r2SCAN+rVV10 run on unsupported (001) nanosheet of 6 cation layers taken from the Pbcn polymorph of TiO₂ (isostructural with α-PbO₂), indexed on a 4.5 × 5.5 × 4.9 Å cell, 2×1 cell, with 3 H2O taken up on each face per 50 Å² cell (remark: not checked against measurements; these methods wrongly put other TiO2 phases below rutile) finished: energy relative to the bulk rutile (P42/mnm) phase and free H2O at 0 K = 10.9 meV per cation, energy of the crystal that it was cut from relative to the bulk rutile (P42/mnm) phase = -26.6 meV per cation